Crystal, Case, Functional, Remark, Result
an O vacancy in amorphous InGaZnO4 of low density (5.24 g/cm³), 168-atom sample no. 3, HSE06 + transition-state theory with r²SCAN prefactors, a learned potential made the glass; not checked against measurements; corrected for the glass's own relaxation, base-10 logarithm of the defect diffusivity in cm²/s at 100 °C in the +2 charge state -22.4; base-10 logarithm of the defect diffusivity in cm²/s at 200 °C in the +2 charge state -17.6; base-10 logarithm of the defect diffusivity in cm²/s at 300 °C in the +2 charge state -14.6; base-10 logarithm of the defect diffusivity in cm²/s at 400 °C in the +2 charge state -12.5
interstitial H in a non-crystalline In-Hf-Zn mixed oxide (In:Hf:Zn = 3:1:2 by moles of metal), 145-atom sample no. 5, r²SCAN + transition-state theory, "a learned potential made the glass; the activation energy is too high, to judge by measurements on In-Ga-Zn oxides", "log D (base 10, D in cm²/s) at 100 °C with EF pinned at the CBM and trapping in the -1 charge state -19.1; log D (base 10, D in cm²/s) at 200 °C with EF pinned at the CBM and trapping in the -1 charge state -15.4; log D (base 10, D in cm²/s) at 300 °C with EF pinned at the CBM and trapping in the -1 charge state -13.0; log D (base 10, D in cm²/s) at 400 °C with EF pinned at the CBM and trapping in the -1 charge state -11.3"